Simulation summary

| compound | symmetry | theory | remark | incompressibility [GPa] |
|---|---|---|---|---|
| trigonal CrVSe2 | P-3m1, No. 164 | SevenNet-0 (machine-learned potential) | not the ground state | 36 |